- corundum (Al2O3), defect pair of La replacing Al and an O vacancy, charge -1, spin 1/2, about C1 symmetry, nucleus: O with 4 Al at 1.86 to 2.06 Å, 2.9 Å from the atom with the most spin: PBEsol on HSE06 geometries isotropic ¹⁷O hyperfine coupling a -24.4 MHz, axial ¹⁷O hyperfine coupling b (A∥ = a + 2b) -2.65 MHz, quadrupole coupling eQVzz/h of ¹⁷O 2.57 MHz, net spin on the atom (in its Voronoi cell) 0.024 electrons
- C2H5* dissociation to C2H4* and H* on C54-phase TiSi2(131) with mixed Si/Ti termination (indexed with a < b < c): r2SCAN+rVV10//rev-vdW-DF2 (remark: the same calculation in rev-vdW-DF2 missed its lab check) activation barrier from the adsorbed reactant 0.76 eV
- O vacancy in amorphous In–W–Zn–O with a cation ratio In:W:Zn of 3:1:2, mean over sites: HSE06 + transition-state theory with r2SCAN prefactors (remark: a learned potential made the glass; not checked against measurements) log10 of the lowest-barrier hop's rate per second (charge +2, the vacancy moves, at 100 °C) 4.8, log10 of the lowest-barrier hop's rate per second (charge +2, the vacancy moves, at 250 °C) 7.2, log10 of the lowest-barrier hop's rate per second (charge +2, the vacancy moves, at 400 °C) 8.6
- Si2H6(ads) → SiH3SiH2(ads) + H(ads) on Si-terminated TaSi2(10-12), CH3-precovered at 7.9 nm⁻², 1.53 nm² cell: rev-vdW-DF2 (remark: this method missed its lab check on clean surfaces' barriers; the layer has a lower arrangement that the search missed; the layer rearranges into a higher form than its reference, and a lower one may exist; the barrier may be too low, as DFT didn't follow the whole path; it binds differently on the clean surface; the clean surface's value is doubtful) energy of the transition state less that on the clean surface, both relative to the gas 1.07 eV
- SnF4(001) slab, reaction Sn* + DME(g) → Sn(DME)* (DME = 1,2-dimethoxyethane) at a top Sn atom (originally bonded to 6 F), 1.65 nm² cell: ωB97M-V//r2SCAN+rVV10 (remark: not checked against measurements) reaction energy of the ligand's uptake -1.30 eV
- α-AlF3 (11-20), reaction Al* + F* + SiBr4(g) → AlBr* + SiFBr3(g) at a top Al atom (originally bonded to 5 F), 1.39 nm² cell: RPBE//r2SCAN+rVV10 (remark: not checked against measurements) reaction energy of the ligand's uptake -0.03 eV
- bare Ir(111) surface, loss peak (mostly the C-H stretch of CH3 bonded to N; the higher in wavenumber of 2 such) in the infrared difference spectrum (after less before, reacting groups only, field normal to the surface, 20 cm-1 line width) of the step SiMe3* → SiMe2* + Me* (earlier: SiMe3(NMe2) dissociates at its bond to NMe2), 1.0 nm² cell: r2SCAN+rVV10 (remark: such values missed their lab check in r2SCAN+rVV10; the product may have lower forms) harmonic wavenumber 3021 cm-1
- gas-phase ligand exchange via proton transfer AlF3 + (CH3)3CNH2 → Al((CH3)3CNH)F2 + HF: ωB97X-D3(BJ) Al-F distance (reacting bond in the first reactant) 1.64 Å, Al-F Mayer bond order (reacting bond in the first reactant) 1.15, Hirshfeld charge on the Al in the first reactant 0.86 e, H-N distance (reacting bond in the second reactant) 1.02 Å, H-N Mayer bond order (reacting bond in the second reactant) 0.99